Calculated properties

- NiHfP2 (No. 129), neutral native phosphorus interstitial (P_{i}), 32 atoms per supercell, pure elements as reference: HSE06 (remark: doubtful: it includes the strain energy of another functional's geometry) defect formation energy 4.35 eV
- BaMg4In8 (No. 12), neutral hydrogen interstitial (H_{i}), 26 atoms per supercell, pure elements as reference: AM05 (remark: doubtful: it includes the strain energy of another functional's geometry) defect formation energy 0.30 eV
- Ga5AlN6 (Pmm2), neutral Al vacancy, 48-atom cell, from the pure elements: HSE06 defect formation energy 9.66 eV
- MnPt2Ag (No. 123), neutral platinum on the silver site (Pt_{Ag}), 32 atoms per supercell, pure elements as reference: HSE06 (remark: doubtful: it includes the strain energy of another functional's geometry) defect formation energy 0.02 eV
- ScWCr4 (No. 216), neutral scandium on the chromium site (Sc_{Cr}), 24 atoms per supercell, pure elements as reference: HSE06 (remark: doubtful: it includes the strain energy of another functional's geometry) defect formation energy 0.85 eV
- HfZrAsP (No. 164), neutral phosphorus on the arsenic site (P_{As}), 32 atoms per supercell, pure elements as reference: PET-OMAD-S (machine-learned potential) defect formation energy -0.29 eV
- Ga2Al2N3P (No. 35), neutral aluminum on the gallium site (Al_{Ga}), 32 atoms per supercell, pure elements as reference: PBEsol defect formation energy -1.24 eV
- TlAsSe3 (P21), neutral Se-on-As antisite, 40-atom cell, from the pure elements: PBEsol defect formation energy 0.79 eV
- In7AlP6As2 (No. 160), neutral aluminum on the indium site (Al_{In}) (site 7 of 7), 48 atoms per supercell, pure elements as reference: r2SCAN+rVV10 (remark: doubtful: it includes the strain energy of another functional's geometry) defect formation energy -0.63 eV
- Ca2PtAu (No. 225), neutral nitrogen interstitial (N_{i}), 32 atoms per supercell, pure elements as reference: HSE06 (remark: doubtful: it includes the strain energy of another functional's geometry) defect formation energy 0.28 eV
- La2MnRh4Ge3 (P-4m2), neutral Rh vacancy (site 2 of 3), 30-atom cell, from the pure elements: PET-OMat-S (machine-learned potential) (remark: not the ground state) defect formation energy 2.01 eV
- TiRu4Al3 (No. 139), neutral aluminum-site vacancy (V_{Al}) (site 2 of 2), 32 atoms per supercell, pure elements as reference: r²SCAN defect formation energy 4.61 eV
- Ca2AgBiSe4 (No. 10), neutral bismuth-site vacancy (V_{Bi}), 32 atoms per supercell, pure elements as reference: HSE06 (remark: doubtful: it includes the strain energy of another functional's geometry) defect formation energy 3.96 eV
- CsHSe (No. 160), neutral native hydrogen interstitial (H_{i}), 36 atoms per supercell, pure elements as reference: SCAN+rVV10 (remark: doubtful: it includes the strain energy of another functional's geometry) defect formation energy 1.21 eV
- Hf4SeS (P-6m2), neutral Se-on-S antisite, 24-atom cell, from the pure elements: r²SCAN defect formation energy 0.83 eV
- In4GaAl3N8 (No. 6), neutral native aluminum interstitial (Al_{i}), 32 atoms per supercell, pure elements as reference: r²SCAN defect formation energy 3.93 eV